First-principles data

Compound	Symmetry	Case	Method	Result
strontium lead hafnium oxide (SrPbHf2O6)	Fm-3m	on the lattice of SrCaHf2O6	PBE0	calculated bandgap 5.27 eV
Lu3NiGa5	P-62m	-	DFT-LDA	density of states within about 0.2 eV of the Fermi energy 0.278 states/eV per atom